First-principles data

wurtzite AlN with Zn on 8.33% of the cation sites and Ti on 8.33% of the cation sites, stress-free, one quasi-random Al40Zn4Ti4N48 cell, lowest unconstrained path found for polarization reversal in 48 formula units | r²SCAN+rVV10 | transition-state cell volume normalized per cation site 21.64 Å^3 | c/a at the transition state 1.600 | theoretical band gap Eg (at the transition state) 1.98 eV
polar orthorhombic (Pca21) HfO2 with B on 6.25% of the cation sites and compensating vacancies on 1.56% of the O sites, stress-free, one quasi-random Hf30B2O63 cell, lowest unconstrained path found for polarization reversal in 32 formula units | r²SCAN+rVV10 | transition-state cell volume normalized per cation site 33.16 Å^3 | theoretical band gap Eg (at the transition state) 4.25 eV
non-polar orthorhombic (Pbcn) HfO2 with W on 6.25% of the cation sites and charge-compensating vacancies on 3.12% of the cation sites, stress-free, one quasi-random Hf29W2O64 cell | r²SCAN+rVV10 | volume per cation 35.56 Å^3
orthorhombic antipolar Hf0.5Zr0.5O2 (space group No. 61, Pbca) containing aluminum on 12.5% and tantalum on 12.5% of its cation sites, stress-free, one quasi-random Hf12Zr12Al4Ta4O64 cell | r²SCAN+rVV10 | volume per cation 32.11 Å^3